compound  space group  theory  HSE06 refractive index  HSE06-calculated refractive-index anisotropy Δn  experiment
CsNb2O6H  Cc, monoclinic  HSE06, on the structure from r2SCAN, of the electrons alone, at long wavelengths  1.979  0.040  -
CaSiF6  R-3, rhombohedral  HSE06, on the structure from r2SCAN, of the electrons alone  1.356  0.004  -
KBF4  I-42m, tetragonal  HSE06, on the structure from r2SCAN+rVV10, of the electrons alone, at long wavelengths  1.307  0.012  KBF4 (Pnma): size of the birefringence 0.001; KBF4 (avogadrite, Pnma): refractive index 1.3 (at 589 nm)
InRbO2  R-3m, rhombohedral  HSE06, on the structure from r2SCAN, of the electrons alone  1.898  0.123  -
Hg5Ca7O6Br12  Pm, monoclinic  HSE06, on the structure from r2SCAN+rVV10, of the electrons alone, at long wavelengths  1.896  0.147  -
NaOCN  R3m, rhombohedral  HSE06, on the structure from r2SCAN, of the electrons alone, at long wavelengths  1.455  0.247  refractive index 1.627 (F5_1 type, at 589 nm, along c)
zinc blende BP  -  HSE06, on the structure from r2SCAN, of the electrons alone, at long wavelengths  2.889  0.000  refractive index 3.3 (at 496 nm, 298 K, Brewster angle)
RbGaO2  Pbca  HSE06, on the structure from r2SCAN, of the electrons alone, at long wavelengths  1.712  0.006  -